According to HSE, substrate-free 1L 2H-WSe2 with one Sn adatom (remark: such sites, shapes and spins missed their lab check) has a Sn height above the top atomic layer in charge state +1 of 2.27 Å, a Sn Bader charge, charge state +1 of 0.68 e, an overall spin moment when the charge is 0 of 2 μ_B, a nearest-neighbor distance of the Sn atom (to Se) in the 0 charge state of 2.73 Å, a Sn height above the top atomic layer in charge state 0 of 2.70 Å and a Sn Bader charge, charge state 0 of 0.15 e.
At the HSE level, the nitrogen-vacancy pair (N_C–V_C) in 4H-CSi (P63mc) (in the lowest-lying minimum on its diffusion path) (remark: a rival form or path lies close; the pair may not be bound; not checked against measurements) shows a trace of the relaxation volume tensor for q = +2, EF at the VBM of -4.0 Å3 and a V_rel (q = +2, EF = CBM) of -3.2 Å3.
At the rev-vdW-DF2 level, the reaction MeCpH* → (MeCp)* + H* on Ru(0001) (MeCpH: 1-methylcyclopentadiene) shows a C-H bond length in the transition state (breaking bond) of 1.51 Å, an abs(ν_imag) at the TS, rigid slab of 935 1/cm, a q_Bader(ads) at the TS of -0.35 e and a ZPVE correction to the forward barrier height of -0.13 eV.
At the LAK on r2SCAN geometries level, an O atom (bonded to 2 In and 1 Ga; 2.91 Å from the defect) at interstitial H (charge -1; as a hydroxyl; nearest metals In at 2.6 Å, In at 2.6 Å, In at 2.8 Å, Zn at 3.1 Å and In at 3.2 Å) in amorphous 2:2:1 indium-gallium-zinc oxide (remark: such values missed their lab check; a learned potential made the glass; metals trap two of the electrons, and in HSE06 such forms are almost never as stable as charge +1; includes a lasting rearrangement of the glass) shows a C_Q (e²qQ/h) of ¹⁷O of 3.94 MHz.
According to ωB97M-V//PBE0-D3(BJ), the gas-phase reaction Ta(NEtMe)5 → Ta(NHMe)(NEtMe)4 + C2H4 (remark: not checked against measurements) has a ΔH‡_298K for a single step of 266.4 kJ/mol, a Gibbs free energy of activation at 298 K and 1 bar (one step) of 268 kJ/mol, a Gibbs free energy of activation at 500 K and 1 bar (one step) of 269 kJ/mol and a Gibbs free energy of activation at 700 K and 1 bar (one step) of 269 kJ/mol.
At the transition-state theory on r2SCAN+rVV10 level, RuO4 adsorbed on TiN(111) with a full monolayer of O at the next-layer N lattice sites and 1/3 ML H bonded to O (supercell area of 0.93 nm²) (remark: not checked against measurements; includes a rearrangement of the surface) shows an Arrhenius parameter Ea of molecular desorption at 250 °C of 3.45 eV, a log10 of the pre-exponential factor for molecular desorption in s⁻¹ at 250 °C of 16.3, a log10 of the rate coefficient for molecular desorption in s⁻¹ at 150 °C of -24.8, a log10 of the rate coefficient for molecular desorption in s⁻¹ at 250 °C of -16.9, a log10 of the rate coefficient for molecular desorption in s⁻¹ at 350 °C of -11.6 and a log10 of the rate coefficient for molecular desorption in s⁻¹ at 450 °C of -7.8.
According to PBE0-D3(BJ)/SMD//B3LYP-D4, the aqueous cleavage of the Al-N bond of [Al(OH)3-NH2]⁻ (a cluster model of AlN in an alkali) by water (3 further explicit waters, in pure water, hydrolysis) (remark: this method missed its lab check; the change with temperature is unreliable; the metal has fewer neighbors than in many solids, so may react far more easily than its film; the metal may hold too few waters; ωB97M-V's barriers on metals are below measured ones) has a log10 of the pseudo-first-order Eyring rate constant per bond in s⁻¹ at 80 °C in pure water of 12.2 and a log10 of the pseudo-first-order Eyring rate constant per bond in s⁻¹ at 160 °C in pure water of 12.6.
According to transition-state theory on optB88-vdW//r2SCAN+rVV10 (no better than guessing on published processes), the initial uptake of HfCl4 after the inhibitor pyridine (100 Pa; a layer with a one-molecule gap in each cell wherever it stays) on clean TiN(100) versus amorphous SiO2 with a surface OH density of 4.1 per nm² (under 10 Pa of precursor) (remark: r2SCAN+rVV10 missed its lab check on sticking probabilities; first steps on ideal surfaces, not a film's selectivity; one patch of a glass that a learned potential made; the limits are for a further step that takes 1 s or no time; the slab has a lower form; this approach missed its lab check on selectivity; uptake on TiN(100) may be too high) has a lower limit of lg(r_TiN(100)/r_SiO2) at 150 °C of -9.4, a lower limit of lg(r_TiN(100)/r_SiO2) at 250 °C of -10.8, a lower limit of lg(r_TiN(100)/r_SiO2) at 350 °C of -11.8, an upper limit of the base-10 logarithm of the uptake rate on TiN(100) relative to SiO2 at 150 °C of -4.1, an upper limit of the base-10 logarithm of the uptake rate on TiN(100) relative to SiO2 at 250 °C of -4.3 and an upper limit of the base-10 logarithm of the uptake rate on TiN(100) relative to SiO2 at 350 °C of -4.3.
At the r2SCAN+rVV10 level, one H2O molecule in organosilicate glass (SiCOH) with one methyl group to each Si (modelled as Si22C22O33H66) (at one cell's lowest site, centred 2.72 Å from the nearest atom of the undisturbed glass, closest contact H to O 2.14 Å, at rest) (remark: the glass is a bond-switching model) shows a 7th highest harmonic frequency from the guest-only partial Hessian of 130 1/cm, a 8th highest harmonic frequency from the guest-only partial Hessian of 70 1/cm and a 9th highest harmonic frequency from the guest-only partial Hessian of 60 1/cm.
At the rev-vdW-DF2 level, solid C8H18Cl4Si2 (SMILES CC(C)(C)[Si](Cl)(Cl)[Si](Cl)(Cl)C(C)(C)C) (molecular solid, P-1, 1 f.u. per primitive cell) (remark: this method missed its lab check on differences between like compounds; probably too high, as the crystal has no thermal expansion or disorder) shows a molar sublimation entropy Δ_subS_m(298 K, 1 bar) of 211 J/(mol K).
According to r2SCAN with semicore states, an O atom (bonded to 3 In and 1 Zn at 2.00 to 2.29 Å) in amorphous 4:1:1 indium-gallium-zinc oxide (pristine, quenched model 1) (remark: such values missed their lab check; a learned potential made the glass) has a C_Q (e²qQ/h) of ¹⁷O of -2.11 MHz.
At the rev-vdW-DF2 on r2SCAN+rVV10 geometries level, the reaction Si-O + H2O → Si-OH + H-O of one molecule with one Si-O bond in a-ZrSiO4 (for cleavage of an individual 1.67 Å Si–O bond chosen for a low-lying transition state, target Si bearing 4 O, departing O shared by 1 Si and 2 Zr at 98° and 105° to that bond) (remark: barely checked against measurements; a learned potential made the glass; other bonds change too; probably about 0.2 eV too low, to judge by coupled cluster on molecules; the search is unsure in glasses with a metal; includes the molecule's move from another atom, where it may react more easily) shows a barrier height from the molecule's lowest-energy configuration adjacent to the bond of 0.80 eV.
At the B2GP-PLYP-D3(BJ)//ωB97X-D3(BJ) level, the unimolecular decomposition of WHCl(g) to WCl(g) and H(g) (remark: not checked against measurements) shows a bond strength (BDE, 0 K) of 2.97 eV.
According to HSE06-D3(BJ)//r2SCAN+rVV10, the reaction O-H* + IMe → O* and (IMe·H)* (IMe = 1,3-dimethylimidazol-2-ylidene) on model SiOCH: methylated a-SiO2, 2.8 Si-CH3 nm⁻², 1.4 OH nm⁻² (supercell area of 1.45 nm²) (remark: r2SCAN+rVV10 missed its lab check on barriers; one patch of a glass that a learned potential made; the slab may have a lower form) has an energy barrier with respect to the adsorbed state of 0.01 eV and an ETS − E(separated reactants) of -1.30 eV.
According to r²SCAN, an O atom (neighbours Ga at 1.85 Å (which has 3 O), Ga at 1.87 Å (4 O), In at 2.45 Å (5 O); 2.32 Å from the defect) at an O vacancy holding one H (charge 0; as H on metal; the missing O was bonded to 3 In and 1 Ga; nearest metals In at 1.8 Å, In at 2.4 Å, Ga at 2.5 Å, In at 3.5 Å and In at 3.6 Å) in amorphous 2:1:1 indium-gallium-zinc oxide (remark: a learned potential made the glass; this form is never the stable one in HSE06) has a l = 0 component of the spin population in the atom's PAW augmentation sphere of 0.004 electrons and a p contribution to the atom's net spin in its projector augmented-wave (PAW) sphere of 0.076 electrons.
At the HSE level, N on O's site next to a vacancy of O in α-Al2O3 (R-3c) (charge 0, spin 1/2, about C1 symmetry, nucleus: O with 4 Al at 1.86 to 1.99 Å, 1.94 Å from the atom with the most spin, mean of 2 alike) shows a l = 1 component of the spin population in the atom's PAW sphere of 0.019 electrons.
At the transition-state theory with Eckart tunneling on r2SCAN-D4//ωB97X-D3(BJ) level, the gas-phase protolysis Ir(EtCp)(cod) + HI → Ir(cod)I + EtCpH (EtCpH: 1-ethylcyclopentadiene, cod: 1,5-cyclooctadiene) (remark: the same calculation in ωB97M-V missed its lab check on rates) shows a log₁₀ of the rate coefficient in cm³ molecule⁻¹ s⁻¹ at 100 °C in the high-pressure limit of -20.5, a log₁₀ of the rate coefficient in cm³ molecule⁻¹ s⁻¹ at 200 °C in the high-pressure limit of -19.2, a log₁₀ of the rate coefficient in cm³ molecule⁻¹ s⁻¹ at 300 °C in the high-pressure limit of -18.3 and a log₁₀ of the rate coefficient in cm³ molecule⁻¹ s⁻¹ at 400 °C in the high-pressure limit of -17.6.
According to LAK on r2SCAN geometries, a Zn atom (bonded to 4 O at 1.95 to 2.02 Å) in amorphous 2:1:3 indium-gallium-zinc oxide (pristine, quenched model 1) (remark: such values missed their lab check; a learned potential made the glass) has a ⁶⁷Zn quadrupole coupling constant (C_Q) of 19.0 MHz.
According to CCSD(T)//ωB97X-D3(BJ), the neutral H-loss channel leading to rearranged GeH(AsH3)⁻ in gas-phase DEA to GeH2(AsH3) (remark: not checked against measurements) has a reaction threshold energy from thermochemistry at 0 K of 0.26 eV.
According to r2SCAN ΔSCF on r2SCAN+rVV10 geometries, a surface Hf atom (bonded to 6 O, and to S of the adsorbate; 1.1 Å below the adsorbate-free surface's top heavy atom) beside intact adsorbed H2S on bare monoclinic HfO2(-111) (coverage 0.76 per nm²) (remark: its lab check passed, but had no case like this; at best metastable, as a reacted form is lower; less sure for a transition metal in a compound) has a hafnium 4f7/2 core-electron binding energy shift (ΔCEBE) from the same level in the substrate of 0.23 eV, an initial-state contribution to the substrate-referenced hafnium 4f7/2 binding-energy shift of 0.20 eV and a Hf 4f7/2 final-state shift vs. the substrate line of 0.03 eV.
According to HSE06-D3(BJ)//r2SCAN+rVV10 with a ωB97M-V cluster correction, the reaction SiH2CH3* + H* → SiH2* + CH4(g) (elimination from an adsorbed fragment; the group's CH3 leaves with the other site's H) at two bonded surface atoms (Ge-SiH2CH3 and Ge-H) on Si(110) slab with the remaining surface sites capped by H atoms (simulation cell of area 1.25 nm²) (remark: not checked against measurements) has an activation barrier (from the start of the path) of 2.81 eV.
At the LAK with a full core hole on r2SCAN geometries level, an O atom (neighbours Ga at 1.88 Å (which has 4 O), Zn at 1.92 Å (4 O), Zn at 1.95 Å (4 O)) in amorphous 1:2:1 indium-gallium-zinc oxide (melt-quench model no. 4, without defects, 1 eV smearing, energy calibration from the experimental ZnO peak position) (remark: not checked against measurements; a learned potential made the glass) shows a σ_peak (O K-edge absorption, 1st of 2 peaks) of 1.13 Mb and a σ_peak (O K-edge, 2nd of 2 peaks) of 0.63 Mb.
At the detailed balance with unit sticking on rev-vdW-DF2 level, O2* on Si-terminated IrSi(011) (setting with b < a < c) (remark: this method missed its lab check on binding energies; some starts fell apart, so it may be short-lived) shows a log10 of the desorption rate constant in s⁻¹ at 200 °C of -6.8, a log10 of the desorption rate constant in s⁻¹ at 300 °C of -2.8 and a log10 of the desorption rate constant in s⁻¹ at 400 °C of 0.0.
According to ωB97M-V//ωB97X-D3(BJ), gaseous Sc(SiH3)Cl (name: chloro(silyl)scandium) (remark: not checked against measurements) has an adiabatic ionization potential with rearrangement of the cation of 6.68 eV.